Computed values

transition-state theory on HSE06-D3(BJ)//r2SCAN+rVV10 gives the reaction O-H* + HfCp2Me2 → O-Hf(C5H5)2Me* + CH4 (HfCp2Me2 = bis(cyclopentadienyl)dimethylhafnium) at a full inhibitor layer of aniline (bound by aniline + OH* → C6H6N* + H2O; 4.2 per nm²), less one molecule per cell, on amorphous HfO2 with 6.7 OH/nm² (1.19 nm² slab cell, gas phase at 10 Pa) (remark: not checked against measurements; one patch of a glass that a learned potential made; with estimated vibrations) a log10 of the first-order rate constant for reaction of the adsorbed species, in s⁻¹, at 250 °C of -9.1.
transition-state theory on ωB97M-V//r2SCAN+rVV10 predicts that the reaction O-H* + Mo(cht)(CO)3 → O-Mo(CO)3(cht·H)* (Mo(cht)(CO)3 = tricarbonyl(cycloheptatriene)molybdenum) at a full inhibitor layer of acetic acid (bound by AcOH + OH* → C2H3O2* + H2O; 3.4 per nm²) on amorphous SiO2 with 4.1 OH/nm² (1.45 nm² slab cell, gas phase at 10 Pa) (remark: not checked against measurements; one patch of a glass that a learned potential made; the slab has a lower form; with estimated vibrations) has a log10 of the first-order rate constant for reaction of the adsorbed species, in s⁻¹, at 250 °C of -5.3.
transition-state theory on ωB97M-V//r2SCAN+rVV10 predicts that the reaction Hf(OtBu)4 → Hf(OtBu)3* + OtBu* (Hf(OtBu)4 = tetrakis(tert-butoxo)hafnium) on amorphous WO3, OH coverage 4.1 nm⁻² (native WOx model) (1.46 nm² slab cell, gas phase at 10 Pa) (remark: r2SCAN+rVV10 missed its lab check on sticking probabilities; a higher saddle may lie on the way; one patch of a glass that a learned potential made; with estimated vibrations) has a log10 of the first-order rate constant for reaction of the adsorbed species, in s⁻¹, at 250 °C of 9.3.
transition-state theory on optB88-vdW//r2SCAN+rVV10 gives the reaction AlH3(NMe3) → AlH3* + NMe3* (AlH3(NMe3) = trihydrido(trimethylamine)aluminium) on clean Cu(111) surface (0.88 nm² slab cell, gas phase at 10 Pa) (remark: r2SCAN+rVV10 missed its lab check on sticking probabilities; the saddle may be that of another motion; with estimated vibrations) a log10 of the first-order rate constant for reaction of the adsorbed species, in s⁻¹, at 250 °C of 6.1.
transition-state theory on rev-vdW-DF2//r2SCAN+rVV10 gives the reaction [C11H19O2]* + MoO2Cl2 → Cl* + [C11H19O2]MoO2Cl at a full inhibitor layer of 2,2,6,6-tetramethyl-3,5-heptanedione (enol) (bound by Hthd + NH2* → C11H19O2* + NH3; 1.7 per nm²) on a-Si3N4 with 4.3 NH2/nm² and 4.3 NH/nm² (1.16 nm² slab cell, gas phase at 10 Pa) (remark: not checked against measurements; from a constrained structure, not a true saddle; its edge-sharing tetrahedra may be unusually reactive; one patch of a glass that a learned potential made; the slab has a lower form; with estimated vibrations) a log10 of the first-order rate constant for reaction of the adsorbed species, in s⁻¹, at 400 °C of -13.1.
transition-state theory on rev-vdW-DF2//r2SCAN+rVV10 predicts that the reaction Ru(dmbd)(CO)3 → Ru(dmbd)(CO)3* (between the inhibitors; Ru(dmbd)(CO)3 = tricarbonyl(2,3-dimethylbutadiene)ruthenium) at a full inhibitor layer of butanal (bound by butanal → C4H7O* + ½ H2; 3.8 per nm²), less one molecule per cell, on clean Ru(0001) surface (1.57 nm² slab cell, gas phase at 10 Pa) (remark: not checked against measurements; from a constrained structure, not a true saddle; the inhibitors move aside, over an unknown barrier; the top may be a constrained point on the way into the layer; with estimated vibrations) has a log10 of the first-order rate constant for reaction of the adsorbed species, in s⁻¹, at 250 °C of 0.6.
transition-state theory on rev-vdW-DF2//r2SCAN+rVV10 predicts that the reaction Si-H* + MoO2Cl2 → Si-Cl* + MoHO2Cl on Si(110) covered by a monolayer of hydrogen (one atom bound to each uppermost Si) (1.25 nm² slab cell, gas phase at 10 Pa) (remark: this method missed its lab check on sticking probabilities; with estimated vibrations) has a log10 of the first-order rate constant for reaction of the adsorbed species, in s⁻¹, at 250 °C of -0.3.
transition-state theory on HSE06-D3(BJ)//r2SCAN+rVV10 gives the reaction Mo(cht)(CO)3 → Mo(cht)(CO)2* + CO (Mo(cht)(CO)3 = tricarbonyl(cycloheptatriene)molybdenum) at a full inhibitor layer of ethanol (bound by EtOH + OH* → C2H5O* + H2O; 5.4 per nm²), less one molecule per cell, on amorphous Al2O3 with 7.2 OH/nm² (1.11 nm² slab cell, gas phase at 10 Pa) (remark: not checked against measurements; from a constrained structure, not a true saddle; one patch of a glass that a learned potential made; the slab has a lower form; with estimated vibrations) a log10 of the first-order rate constant for reaction of the adsorbed species, in s⁻¹, at 250 °C of -19.3.
transition-state theory on rev-vdW-DF2//r2SCAN+rVV10 predicts that the reaction SiH3(NiPr2) → SiH3* + NiPr2* (SiH3(NiPr2) = (diisopropylamino)silane) on bare Mo(110) (1.12 nm² cell, gas at 10 Pa) (remark: this method missed its lab check on sticking probabilities; with estimated vibrations) has a log10 of the first-order rate constant for reaction of the adsorbed species, in s⁻¹, at 250 °C of 7.4.
transition-state theory on rev-vdW-DF2//r2SCAN+rVV10 predicts that the reaction HfI4 → HfI3* + I* on amorphous TiO2 with 4.1 OH/nm² (1.46 nm² slab cell, gas phase at 10 Pa) (remark: this method missed its lab check on sticking probabilities; one patch of a glass that a learned potential made; with estimated vibrations) has a log10 of the first-order rate constant for reaction of the adsorbed species, in s⁻¹, at 250 °C of 5.3.
transition-state theory on optB88-vdW//r2SCAN+rVV10 gives the reaction Hf(NMe2)4 → Hf(NMe2)3* + NMe2* (Hf(NMe2)4 = tetrakis(dimethylamido)hafnium) at a full inhibitor layer of butanal (bound by butanal → C4H7O* + ½ H2; 4.0 per nm²), less one molecule per cell, on clean W(110) surface (1.48 nm² slab cell, gas phase at 10 Pa) (remark: not checked against measurements; with estimated vibrations) a log10 of the first-order rate constant for reaction of the adsorbed species, in s⁻¹, at 250 °C of 3.4.
transition-state theory on optB88-vdW//r2SCAN+rVV10 gives the reaction O-H* + Hf(NMe2)4 → O-Hf(NMe2)3* + HNMe2 (Hf(NMe2)4 = tetrakis(dimethylamido)hafnium) at a full inhibitor layer of butylphosphonic acid (bound by BuPO3H2 + OH* → PC4H10O3* + H2O; 4.5 per nm²), less one molecule per cell, on hydroxylated m-ZrO2(-111) surface (4.5 bridging OH/nm²) (1.33 nm² slab cell, gas phase at 10 Pa) (remark: not checked against measurements; a higher saddle may lie on the way; an unconfirmed saddle; the reference layer relaxed to a lower form; with estimated vibrations) a log10 of the first-order rate constant for reaction of the adsorbed species, in s⁻¹, at 250 °C of -8.7.
transition-state theory on optB88-vdW//r2SCAN+rVV10 gives the reaction [C6H5N]H* + Ru(EtCp)2 → [C6H5N]Ru(EtCp)* + EtCpH (Ru(EtCp)2 = bis(ethylcyclopentadienyl)ruthenium) at a full inhibitor layer of aniline (bound by aniline → C6H6N* + ½ H2; 2.0 per nm²) on clean Co(0001) surface (1.47 nm² slab cell, gas phase at 10 Pa) (remark: not checked against measurements; with estimated vibrations) a log10 of the first-order rate constant for reaction of the adsorbed species, in s⁻¹, at 250 °C of -9.7.
transition-state theory on rev-vdW-DF2//r2SCAN+rVV10 gives the reaction Ru(acac)3 → Ru(acac)2* + acac* (Ru(acac)3 = tris(acetylacetonato)ruthenium) on amorphous Ta2O5 with 4.7 OH/nm² (1.27 nm² slab cell, gas phase at 10 Pa) (remark: this method missed its lab check on sticking probabilities; a lower path may exist; crowded by its periodic images; one patch of a glass that a learned potential made; other bonds change too; the saddle may be that of another motion; the slab has a lower form; with estimated vibrations) a log10 of the first-order rate constant for reaction of the adsorbed species, in s⁻¹, at 250 °C of -9.5.
transition-state theory on optB88-vdW//r2SCAN+rVV10 predicts that the reaction Hf(NMe2)4 → C8H23HfN4* + H* (by C-H scission, with the H going to the surface's N; Hf(NMe2)4 = tetrakis(dimethylamido)hafnium) on clean TiN(100) surface (1.16 nm² slab cell, gas phase at 10 Pa) (remark: r2SCAN+rVV10 missed its lab check on sticking probabilities; crowded by its periodic images; with estimated vibrations) has a log10 of the first-order rate constant for reaction of the adsorbed species, in s⁻¹, at 250 °C of 0.1.
transition-state theory on HSE06-D3(BJ)//r2SCAN+rVV10 predicts that the reaction O-H* + Ru(EtCp)2 → O-Ru(EtCp)* + EtCpH (Ru(EtCp)2 = bis(ethylcyclopentadienyl)ruthenium) at a full inhibitor layer of acetic acid (bound by AcOH + OH* → C2H3O2* + H2O; 5.7 per nm²), less one molecule per cell, on wurtzite CoO(0001) with 5.7 bridging OH per nm² (a model of cobalt's native oxide) (1.40 nm² cell, gas at 10 Pa) (remark: not checked against measurements; from a constrained structure, not a true saddle; with estimated vibrations) has a log10 of the first-order rate constant for reaction of the adsorbed species, in s⁻¹, at 250 °C of -25.2.
transition-state theory on rev-vdW-DF2//r2SCAN+rVV10 predicts that the reaction BuSH → SBu* + H* (by S-H scission, opening one of the surface's Si-N bonds; BuSH = butanethiol) on amorphous Si2N2O with 1.7 NH2, 3.4 OH and 3.4 NH per nm² (1.18 nm² cell, gas at 10 Pa) (remark: this method missed its lab check on sticking probabilities; its edge-sharing tetrahedra may be unusually reactive; one patch of a glass that a learned potential made; the slab has a lower form; with estimated vibrations) has a log10 of the first-order rate constant for reaction of the adsorbed species, in s⁻¹, at 250 °C of -2.5.
transition-state theory on HSE06-D3(BJ)//r2SCAN+rVV10 gives the reaction HfCp2Cl2 → Hf(C5H5)2Cl* + Cl* (HfCp2Cl2 = dichlorobis(cyclopentadienyl)hafnium) on OH-covered Cu2O(100) (5.6 bridging OH per nm²), a model for native Cu oxide (1.43 nm² slab cell, gas phase at 10 Pa) (remark: r2SCAN+rVV10 missed its lab check on sticking probabilities; with estimated vibrations) a log10 of the first-order rate constant for reaction of the adsorbed species, in s⁻¹, at 250 °C of 9.8.
transition-state theory on rev-vdW-DF2//r2SCAN+rVV10 predicts that the reaction Ru(dmpd)2 → C14H21Ru* + H* (by C-H scission; Ru(dmpd)2 = bis(2,4-dimethylpentadienyl)ruthenium) on a-MoO3 surface (4.1 OH nm⁻²) representing the native oxide of molybdenum (1.46 nm² slab cell, gas phase at 10 Pa) (remark: this method missed its lab check on sticking probabilities; a structure isn't fully relaxed; from a constrained structure, not a true saddle; includes a surface proton's move; its electronic state is in doubt; one patch of a glass that a learned potential made; with estimated vibrations) has a log10 of the first-order rate constant for reaction of the adsorbed species, in s⁻¹, at 250 °C of -3.0.
transition-state theory on rev-vdW-DF2//r2SCAN+rVV10 predicts that the reaction HfCp2Me2 → Hf(C5H5)2Me* + Me* (HfCp2Me2 = bis(cyclopentadienyl)dimethylhafnium) on clean Pt(111) surface (1.07 nm² slab cell, gas phase at 10 Pa) (remark: this method missed its lab check on sticking probabilities; a lower path may exist; a lower, reacted state exists; its electronic state is in doubt; with estimated vibrations) has a log10 of the first-order rate constant for reaction of the adsorbed species, in s⁻¹, at 250 °C of 11.4.
transition-state theory on rev-vdW-DF2//r2SCAN+rVV10 predicts that the reaction Si-H* + GeH4 → Si-GeH3* + H2 on Si0.5Ge0.5(100)-(2×1) with the dangling bond of each dimer atom saturated by one H (1.22 nm² slab cell, gas phase at 10 Pa) (remark: this method missed its lab check on sticking probabilities; one random arrangement of the alloy; other bonds change too; with estimated vibrations) has a log10 of the first-order rate constant for reaction of the adsorbed species, in s⁻¹, at 250 °C of -7.3.